Computed values

compound & space group & system & method & remark & log10 of the vacancy concentration per host atom required to trap 50% of the F at 100 °C & log10 of the vacancy concentration per host atom required to trap 50% of the F at 400 °C & log10 of the vacancy concentration per host atom required to trap 50% of the F at 800 °C \\
\hline
ZrN & Fm-3m & F trapped at a vacancy of Zr & PBEsol on rescaled r2SCAN geometries & not checked against measurements & -21.7 & -12.5 & -8.3 \\
WN & Pm-3m & F trapped at a vacancy of W & r2SCAN & not checked against measurements; the lowest interstitial has a host atom off its site, which may take a high barrier to reach; in the undisturbed crystal it would dissolve less, bind to vacancies much more strongly and perhaps move faster & -45.7 & -25.6 & -16.3 \\
Mo3Al & No. 223 & F at a vacancy trap on the Al sublattice & r2SCAN+rVV10 on rescaled r2SCAN geometries & not checked against measurements & -37.0 & -20.9 & -13.5 \\
IrAl & No. 221 & F at a vacancy trap on the Ir sublattice & PBEsol on rescaled r2SCAN geometries & not checked against measurements; the real crystal is probably full of vacancies, unlike this ideal one & -49.8 & -28.1 & -18.0 \\
Ta2N & No. 162 & F at a vacancy trap on the Ta sublattice & r2SCAN+rVV10 on rescaled r2SCAN geometries & not checked against measurements & -35.3 & -19.8 & -12.6 \\
RuAl & No. 221 & F at a vacancy trap on the Ru sublattice & r2SCAN+rVV10 on rescaled r2SCAN geometries & not checked against measurements & -42.6 & -24.0 & -15.4 \\
Ti2N & P42/mnm & F trapped at a vacancy of N & PBEsol on rescaled r2SCAN geometries & not checked against measurements & -12.6 & -6.9 & -4.2 \\